Simulation summary

crystal	symmetry	method	density [g/cm^3]	energy above the lowest-energy combination of other phases [meV/atom]
triclinic NiCs4O2Br3	P-1	r2SCAN+U	3.83	14